Calculated properties

the study of a defect (r2SCAN, against HSE06's band edges) predicts that a Sc_i center in BaSn3O4 (P-62c, #190) has a defect's formation energy in mid-gap, under the growth that favours it of 4.68 eV and an interstitial's formation energy in mid-gap, from its element of -0.76 eV.
r2SCAN predicts that a (11-1)-oriented Ca3MoO6 surface (P2_1/c, #14) has a surface energy of 1.09 J/m².
r2SCAN+rVV10 gives Y5Si3 (P63/mcm) a shear modulus of 58 GPa and a Young's modulus of 139 GPa.
HSE06 predicts that ordered Rb0.5Li1.5Se (C2/m, #12) has a calculated band gap of 3.56 eV.
TASK gives Ca2TiO4 (I4/mmm, #139) a calculated excess of the least direct gap over the band gap in TASK of 0.28 eV.
r2SCAN gives CaMg3(CO3)4 (R32, #155) a net magnetic moment of 0.00 μB per atom.
r2SCAN predicts that Ti3Nb13 (Pm-3m, #221) has a net magnetic moment of 0.22 μB per atom.
DD-r2SCANH with spin-orbit coupling gives nadorite (PbSbO2Cl) a calculated band gap of 3.25 eV.
r2SCAN predicts that Ca3PtZn2 (Pnma) has a bulk modulus of 39 GPa.
the Bethe-Salpeter equation (on r2SCAN's bands, from G0W0's gap) gives Cs3(SH)S (P21/c) (gap: G0W0) a calculated photon energy of the first bright exciton (counted from G0W0's gap) of 3.31 eV.
r2SCAN predicts that LiSnTe2 (C2/c, #15) has a density of 5.67 g/cm³, an energy above competing phases of 28 meV/atom, a cohesive energy of 2.90 eV/atom and a states at Fermi level of 0.37 per eV per atom.
r2SCAN predicts that WTeO6 (P21/c) has an electronic permittivity by r2SCAN of 5.31.
HSE06 predicts that LiPa3O8 (Pm-3m) has a volume of 12.4 Å³ per atom.
r2SCAN gives a (10-12)-oriented YGaGe surface (P6_3/mmc, #194) a work function of 4.06 eV.
DD-RSH-CAM with spin-orbit coupling gives CdBeTe2 (Pna2_1, #33) a calculated excess of the least direct gap over the band gap by DD-RSH-CAM of 0.00 eV.
r2SCAN predicts that NdCo2Ge2 (I4/mmm, #139) has a density of 8.13 g/cm³, an energy above competing phases of -36 meV/atom and a states at Fermi level of 0.54 per eV per atom.
r2SCAN+rVV10 predicts that Ca2Ti2O5Cl2 (I4/mmm) has a volume of 15.2 Å³ per atom.
HSE06 gives La8LuSc7O24 (P-1) a calculated band gap of 5.88 eV.
PBEsol gives Co5Al3 (Cmmm) a mean energy of a set of vacancies of 1.14 eV.
r2SCAN gives TcNi2 (Immm, #71) an elongation of the equilibrium shape of 1.011, a flatness of the equilibrium shape of 1.06, a share of the equilibrium shape on its main form of face of 38 %, a mean surface energy of the equilibrium shape of 2.61 J/m², a formation energy of a 5 nm particle of 0.260 eV per atom and a sphericity of the equilibrium shape of 0.94.
r2SCAN+rVV10 gives CaPd3B (Pm-3m, #221) (nonmagnetic calculation) a volume of 15.4 Å³ per atom.
r2SCAN predicts that CuAuSn (P63/mmc) has a volume of 17.9 Å³ per atom.
r2SCANh predicts that ordered Mg0.25Hg0.75Se (P-43m, #215) has a volume of 28.5 Å³ per atom.
r2SCAN predicts that Ba2Sn3O8 (C2/m, #12) has a depth of the self-trapped hole's level of 1.85 eV and a hole self-trapping energy of 0.63 eV.